Simulation summary

According to r²SCAN, NiPtAl₂ in P4/mmm (ε_[001] = +0.8%, uniaxial) has a density of states within about 0.2 eV of the Fermi level of 0.414 states/eV per atom, a mean Fermi velocity of 6.594 10⁵ m/s, an energy relative to the unstrained cell of 0.256 meV/atom and a uniaxial stress, positive in tension of 0.744 GPa. According to rev-vdW-DF2, ScTi₃Ag₄ in I4mm has a density of states within about 0.2 eV of the Fermi level of 0.683 states/eV per atom.